Computed values

Calculations on CeGa2Al2 [I4/mmm] with PW91 (remark: doubtful) yield an average DOS within approximately ±0.2 eV of the Fermi level of 1.450 states/eV per atom and a spin polarization around the Fermi energy of 62.39 %.

Calculations on TiV2 [Fd-3m] (+1.5% uniaxial strain along [111], other dimensions held) with r2SCAN meta-GGA yield an average DOS within approximately ±0.2 eV of the Fermi level of 2.754 states/eV per atom, a strain-induced change in total energy of 1.211 meV/atom and an axial stress under uniaxial loading (tensile positive) of 1.794 GPa.

With WC, we obtain for ZrTa2WC4 [Cmmm] (+3% biaxial strain in the (010) plane) an average DOS within approximately ±0.2 eV of the Fermi level of 0.326 states/eV per atom, a strain-induced change in total energy of 46.94 meV/atom and a mean in-plane stress σ_∥ (positive = tensile) of 20.69 GPa.

Calculations on ordered Zr0.5Ti0.5Si [Pmm2] (at 5 GPa) with r2SCAN meta-GGA yield an average DOS within approximately ±0.2 eV of the Fermi level of 0.455 states/eV per atom and a Fermi velocity averaged over the Fermi surface of 5.053 10⁵ m/s.

With DFT (PBE), we obtain for MoPt [Pmma] an average DOS within approximately ±0.2 eV of the Fermi level of 0.714 states/eV per atom and a Fermi velocity averaged over the Fermi surface of 3.801 10⁵ m/s.

With WC, we obtain for CuRuSeTe [R3m] an average DOS within approximately ±0.2 eV of the Fermi level of 0.498 states/eV per atom and a Fermi velocity averaged over the Fermi surface of 4.203 10⁵ m/s.

Calculations on a sheet of MnSe with DFT-LDA (remark: not the ground state) yield an average DOS within approximately ±0.2 eV of the Fermi level of 0.605 states/eV per atom, a spin polarization around the Fermi energy of 17.86 % and a highest spin moment of any atom of 1.362 Bohr magnetons.

Calculations on MnP-type NiSi (+2.4% biaxial strain in the (100) plane) with DFT (PBE) yield an average DOS within approximately ±0.2 eV of the Fermi level of 0.310 states/eV per atom, a strain-induced change in total energy of 11.83 meV/atom and a mean in-plane stress σ_∥ (positive = tensile) of 6.326 GPa.

Calculations on Co2NiIn [I4/mmm] (+2.4% biaxial strain in the (001) plane, other dimensions held) with rVV10 yield an average DOS within approximately ±0.2 eV of the Fermi level of 1.384 states/eV per atom, a Fermi velocity averaged over the Fermi surface of 2.157 10⁵ m/s, a spin polarization around the Fermi energy of -73.92 %, a highest spin moment of any atom of 1.459 Bohr magnetons, a strain-induced change in total energy of 15.09 meV/atom and a mean in-plane stress σ_∥ (positive = tensile) of 7.117 GPa.

With DFT (PBE), we obtain for ordered NiSi0.25Ge0.75 [Pm] an average DOS within approximately ±0.2 eV of the Fermi level of 0.294 states/eV per atom.

With r2SCAN meta-GGA, we obtain for a sheet of FeCl2 an average DOS within approximately ±0.2 eV of the Fermi level of 0.751 states/eV per atom, a spin polarization around the Fermi energy of -100 % and a highest spin moment of any atom of 3.614 Bohr magnetons.

With r2SCAN+rVV10, we obtain for HfTi3N2 [Amm2] (+1% biaxial strain in the (010) plane) an average DOS within approximately ±0.2 eV of the Fermi level of 0.453 states/eV per atom.

Calculations on BaAl2SnO6 [P4/mmm] with DFT (PBE) yield an average DOS within approximately ±0.2 eV of the Fermi level of 0.248 states/eV per atom.

Calculations on Cu3PAs [P-6m2] with revTPSS yield an average DOS within approximately ±0.2 eV of the Fermi level of 0.758 states/eV per atom.

With r2SCAN meta-GGA, we obtain for TiNb2Mo5 [Cm] (-0.8% biaxial strain in the (001) plane) an average DOS within approximately ±0.2 eV of the Fermi level of 0.643 states/eV per atom, a strain-induced change in total energy of 2.678 meV/atom and a mean in-plane stress σ_∥ (positive = tensile) of -3.034 GPa.

Calculations on Ta2CoNiSi2 [R3m] (+2.25% shear strain between [11-20] and [1-100]) with DFT (PBEsol) yield an average DOS within approximately ±0.2 eV of the Fermi level of 0.509 states/eV per atom, a strain-induced change in total energy of 2.324 meV/atom and a shear component of the stress tensor of 2.291 GPa.